crystal; space group; system; theory; result
cobalt zinc silicide (Co2ZnSi); -; thin film exposing the (110) face, ca. 11 Å thick, in the ordered crystal's own setting, outermost Co sites occupied by Ir; rev-vdW-DF2; WF 5.16 eV
Bi4SSe5; Cm, No. 8; -; PET-MAD-S 1.6+D3(BJ) (machine-learned potential); bulk modulus 34 GPa
ScHfIr2; Cmmm; -; HSE03; density of states N(E) averaged over approximately EF ± 0.4 eV 0.357 states/eV per atom
intermetallic V3CoNi2; P4/mmm, No. 123; -; OFR2; density of states N(E) averaged over approximately EF ± 0.2 eV 0.952 states/eV per atom
cesium magnesium tin telluride (Cs2MgSnTe4); I-42m, No. 121; -; N12-SX; conduction-band effective mass 0.52 mₑ
CdPd3O4; Pm-3n; neutral Cd vacancy, 32-atom cell, from the pure elements; r2SCAN; formation energy E_f 1.69 eV
CaNi2O5; Pmmn; Cu substituting for Ni, 1 in 8; PBEsol; "density of states N(E) averaged over approximately EF ± 0.4 eV 0.509 states/eV per atom; degree of spin polarisation around EF -12.46 %; total spin magnetic moment of the cell 3.831 μ_B; largest local spin magnetic moment μ_spin 0.593 μ_B"
hafnium zirconium titanium nitride (Hf2ZrTiN4); P3m1, No. 156; (11-20) slab, 4.6 Å thin film; PBEsol; WF 3.72 eV